gaseous BrF3, name: bromine trifluoride by r²SCAN-D4//ωB97X-D3(BJ) (remark: not checked against measurements) → vertical ionization energy 11.76 eV, adiabatic IE 11.71 eV, VEA 1.47 eV, EA (adiabatic) 3.45 eV, anion vertical detachment energy 4.66 eV
amorphous In-Ga-Zn oxide (In:Ga:Zn = 4:2:3), Ga atom (bonded to 4 O; to 5 O without the defect; 2.40 Å from the defect) at an O vacancy (charge +2; the missing O was bonded to 1 In, 2 Ga and 1 Zn; nearest metals In at 2.2 Å, Ga at 2.2 Å, Ga at 2.4 Å, Zn at 3.1 Å and Ga at 3.2 Å) by LAK on r²SCAN geometries (remark: such values missed their lab check; a learned potential made the glass; the structure isn't a minimum in HSE06) → ⁷¹Ga quadrupolar coupling constant C_Q 21.1 MHz